PBEsol run on tetragonal P42/nmc HfO2 with Ca substituting 3.12% of the cation sites and charge-compensating vacancies on 1.56% of the O sites, clamped to the polar phase's (001) plane at -3% biaxial strain, in its own lowest orientation, one quasi-random Hf31CaO63 cell (remark: not checked against measurements) finished: mean high-frequency relative permittivity = 5.12
RPBE-D3//r²SCAN+rVV10 run on AlMe2Cl adsorbed on a free sheet of graphene, coverage 0.77 per nm², intact (remark: not checked against measurements; counts from the monomer, though the vapour can be largely dimers) finished: electronic adsorption energy ΔE_ads, exothermic negative = -0.48 eV
r²SCAN+rVV10 run on BuSH adsorbed on W(110), with half a layer of O in threefold hollows (2×1), coverage 0.88 per nm², intact (remark: not checked against measurements; at best metastable, as a reacted form is lower in r2SCAN+rVV10) finished: electronic adsorption energy ΔE_ads, exothermic negative = -1.42 eV
ωB97M-V//r²SCAN+rVV10 run on a-SiO2 (4.1 OH/nm²), reaction O-[C3H9Si]* + HfCp2Cl2 → O-Hf(C5H5)2Cl* + [C3H9Si]Cl (HfCp2Cl2 = dichlorobis(cyclopentadienyl)hafnium) at a full inhibitor layer of (dimethylamino)trimethylsilane (bound by SiMe3(NMe2) + H* → SiC3H9* + C2H7N; 2.8 per nm²), less one molecule per cell,, 1.45 nm² cell (remark: not checked against measurements; one patch of a glass that a learned potential made; the slab has a lower form) finished: reaction energy with the products still adsorbed, referenced to the separated reactants = 0.67 eV, reaction energy including product desorption, relative to the separated reactants = -0.27 eV